Task: estimate the r2SCAN+rVV10 result for TlCuSe4 in P212121, No. 19 (temperature: 300).
Answer: lattice thermal conductivity in its best direction at 300 K by the Boltzmann equation in r2SCAN 0.28 W/(m K), mean lattice thermal conductivity with one isotope of each element at 300 K by the Boltzmann equation in r2SCAN 0.27 W/(m K), share of the heat-carrying phonons' scattering that is by four-phonon collisions at 300 K by the Boltzmann equation in r2SCAN 22.3 %, free path beyond which half of the heat is carried at 300 K by the Boltzmann equation in r2SCAN 7.8 nm, lattice thermal conductivity along a at 300 K by the Boltzmann equation in r2SCAN 0.28 W/(m K) and lattice thermal conductivity along b at 300 K by the Boltzmann equation in r2SCAN 0.28 W/(m K)

Task: estimate the strained cells' levels (r2SCAN, without spin-orbit coupling) result for Sn2SbTe2 in R3m (temperature: 300, bands: hse06, carriers: electrons, doping: 19).
Answer: electrons' deformation potential 2.8 eV

Task: estimate the DFT-r2SCAN result for the (101) facet of Y2Au6Cd in Immm, No. 71.
Answer: surface energy 1.1 J/m2

Task: estimate the r2SCAN+rVV10 result for ZrSnSi2Se6 in P-31c, No. 163.
Answer: bulk modulus 29 GPa

Task: estimate the DFT-r2SCAN result for Zn11SiSb9As in P1 (temperature: 300).
Answer: lattice thermal conductivity in its best direction at 300 K by the Boltzmann equation in r2SCAN 1.84 W/(m K), mean lattice thermal conductivity with one isotope of each element at 300 K by the Boltzmann equation in r2SCAN 1.65 W/(m K), share of the heat-carrying phonons' scattering that is by four-phonon collisions at 300 K by the Boltzmann equation in r2SCAN 8.9 %, free path beyond which half of the heat is carried at 300 K by the Boltzmann equation in r2SCAN 99.5 nm, lattice thermal conductivity along a at 300 K by the Boltzmann equation in r2SCAN 1.76 W/(m K) and lattice thermal conductivity along b at 300 K by the Boltzmann equation in r2SCAN 1.66 W/(m K)

Task: estimate the r2SCAN, without spin-orbit coupling, at 300 K result for Ac2Sn2O7 in Fd-3m, No. 227.
Answer: density-of-states mass of the electrons 0.30 mₑ and density-of-states mass of the holes 4.94 mₑ

Q: What does DFT-r2SCAN give for the (110) surface of AlTaO4 in P2/c?
A: The surface energy is 1.4 J/m2.

Q: What does DFT-r2SCAN give for the (010) surface of BaRu2O4 in Pmmn?
A: The surface energy is 0.8 J/m2.

Task: estimate the DFT-r2SCAN result for Sn2Ge in P42/ncm, No. 138.
Answer: bulk modulus 48 GPa

Task: estimate the r2SCAN+DMFT at 300 K with a fixed double counting, paramagnetic, with an assumed rate for phonons result for D019 Co3Pt (double counting: fixed, bands: r2scan, kelvin: 300).
Answer: paramagnet's resistivity at 300 K by DMFT 25 μΩ cm

Task: estimate the DFT-HSE06 result for K2BiNbO6 in Fm-3m, No. 225.
Answer: formation energy -1.8 eV/atom

Task: estimate the r2SCAN+rVV10 with the gap of HSE06, with independent particles result for Bi4Si3O12 in I-43d.
Answer: highest principal long-wave refractive index 1.98 and energy of the single oscillator that stands for its dispersion 9.1 eV

Q: What does DFT-r2SCAN give for LuInSe2 in R-3m, No. 166?
A: The volume is 27 Å³/atom.

Q: What does DFT-r2SCAN give for W2Tc3Al in P4/mmm, No. 123?
A: The net magnetic moment is 0.0 μB/atom.

Task: estimate the DFT-r2SCAN result for the (100) facet of HgGaAlSiAs4 in I-4, No. 82.
Answer: surface energy 0.7 J/m2

Q: What does anisotropic Eliashberg theory in r2SCAN give for Zr2TaNb6Pb in P4/mmm?
A: The superconducting temperature by anisotropic Eliashberg theory in r2SCAN is 12.9 K.

Task: estimate the r2SCAN with the coupling to phonons result for LiAl3B8 in P6/mmm, No. 191 (spin-orbit: if heavy).
Answer: Sommerfeld coefficient γ in r2SCAN, with any correction for spin-orbit coupling 4.57 mJ/(mol K²)

Q: What does DFT-r2SCAN give for Mn16Ge3SbTe8 in C2/m, No. 12?
A: The shear modulus is 14 GPa and the Young's modulus is 33 GPa.

Q: What does DFT-r2SCAN give for the (0001) facet of Cs2Sn2O3 in R-3m, No. 166 (remark: may be polar)?
A: The surface energy is 0.4 J/m2.

Q: What does r2SCAN+U+rVV10 give for TlMnBr3 in Cmcm?
A: The bulk modulus is 31 GPa.

Q: What does DFT-r2SCAN give for Sb2O3F3 in R32, No. 155?
A: The formation energy is -1.8 eV/atom.

Task: estimate the r2SCAN+rVV10 result for InAl4As5 in P21, No. 4.
Answer: net magnetic moment 0.0 μB/atom

Q: What does DFT-r2SCAN give for TiAuGa in F-43m, No. 216?
A: The density is 9.44 g/cm³ and the cohesive energy is 4.12 eV/atom.

Task: estimate the r2SCAN+rVV10 result for InAl2BiSb2 in Imm2, No. 44.
Answer: volume 32 Å³/atom